Computed values

Q: What does r²SCAN give for VMnAl (P4/nmm)?
A: The mean V Bader volume is 12.4 Å^3, the mean Mn Bader volume is 15.9 Å^3 and the mean Al Bader volume is 13.5 Å^3.

Q: What does r²SCAN give for Mg2Al3CrS8 (R-3m)?
A: The electron DOS mass mde is 2.5 m0, the effective DOS Nc (T = 300 K) is 9.7e+19 cm⁻³, the gap to the next-higher conduction band in the same spin channel is 0.33 eV, the hole effective mass mh* is 1.6 m0, the m*_DOS,h is 4.5 m0 and the effective density of states for holes at T = 300 K is 2.4e+20 cm⁻³.

Task: estimate the r²SCAN result for Ti2Mn4Ga3 (C2/m).
Answer: elastic constant C44 101 GPa, elastic constant C55 64.6 GPa, elastic constant C66 84.9 GPa, elastic constant C15 -1.2 GPa, elastic constant C25 18.6 GPa and elastic constant C35 -7.1 GPa

Task: estimate the r2SCAN+U result for Cu2MgMn4(PO4)6 (P1).
Answer: elastic constant C24 -19.2 GPa, elastic constant C25 -2.4 GPa, elastic constant C26 8.3 GPa, elastic constant C34 -8.1 GPa, elastic constant C35 22.7 GPa and elastic constant C36 12.6 GPa

Q: What does r2SCAN+rVV10 give for C9H11N3O2S (P-1)?
A: The average electron effective mass is 4.70 m0.

Q: What does r²SCAN give for Hf5NbRu4 (P4/mmm)?
A: The mean Hf Bader volume is 13.7 Å^3, the mean Nb Bader volume is 21.6 Å^3 and the mean Ru Bader volume is 21.2 Å^3.

Q: What does r2SCAN+U+rVV10 shifted to the HSE06 gap give for Fe2IrCl8 (Cm)?
A: The refractive index n at 44° from [100] (λ = 589 nm) is 1.72, the refractive index nb at 589 nm is 1.99 and the n (λ = 589 nm, E at 44° to c) is 3.09.

Q: What does r²SCAN give for YSc3S6 (P21/m)?
A: The energy separation between the two highest valence bands is 0.36 eV.

Q: What does r2SCAN+U shifted to the HSE06 gap give for Tl3Co2PaO6 (C2/m)?
A: The long-wavelength index of refraction is 2.83, the high-frequency dielectric constant is 8.01, the index of refraction at 589 nm is 3.39, the long-wavelength refractive-index anisotropy is 0.294, the optical birefringence at 589 nm is 0.627 and the direct optical absorption onset E_onset at 1 μm⁻¹ is 1.69 eV.

Task: estimate the r²SCAN result for La4GeBi (P21/m).
Answer: N(EF) with SOC 0.73 per eV per atom

Task: estimate the r²SCAN result for Ti6CuGa (P4/mmm).
Answer: magnetic moment 0.0 μ_B/atom

Q: What does r2SCAN+rVV10 give for CoTa2Se6 (P-1)?
A: The bulk modulus K is 40 GPa.